Computed values

formula  system  theory  remark  result
gaseous ZnEt(tBu)  name: (tert-butyl)(ethyl)zinc  binary-encounter-Bethe (BEB) theory on Hartree-Fock orbitals with an ωB97M-V threshold  not checked against measurements  total electron-impact ionization cross section Q_ion(10 eV) 0.382 Å²; total electron-impact ionization cross section Q_ion(12 eV) 0.934 Å²; total electron-impact ionization cross section Q_ion(15 eV) 2.62 Å²; total electron-impact ionization cross section Q_ion(20 eV) 6.85 Å²; total electron-impact ionization cross section Q_ion(30 eV) 13.0 Å²; total electron-impact ionization cross section Q_ion(50 eV) 18.2 Å²
(2×1) Si(100) with one fluorine atom chemisorbed on each atom of the surface dimers  etch step (*Si)2(*SiF)Si• + HCl(g) → (*Si)2(*SiF)SiCl + H(g) (the dangling bond taking Cl from HCl), 1.18 nm² surface cell  r²SCAN+rVV10  its k-points omit Γ, so the gap may be too wide  lowest unoccupied orbital energy ε_LUMO of the slab relative to E_vac (post-step, any volatile product removed) -5.24 eV